DFT results

diffusion of the Si self-interstitial along the coincidence interface of tetragonal WSi2(110) with Si-terminated 3C-SiC(111) (4:9 lattice match, 0.2° rotation, strains of -1.7% and -2.5% in SiC) was studied in DFT (r2SCAN) (remark: this method missed its lab check; an idealized interface), where its migration barrier in the easiest direction minus the bulk's, plus the segregation energy equals -2.96 eV.